Compound & Case & Theory & Wiberg bond index of the B–O bond to the leaving group & IAO charge on the central B atom [e] & q_IAO(leaving O) [e] \\
\hline
first intermediate in the aqueous cleavage of the B-O bond of B(OH)F-OSi(OH)3 (a cluster model of borosilicate glass) by HF2⁻ with NH4⁺ & 3 further explicit waters, etchant at 1 mol/L, its parts already together, associative path; at this point: adduct & ωB97M-V/SMD//B3LYP-D4 & 0.79 & 1.01 & -0.91 \\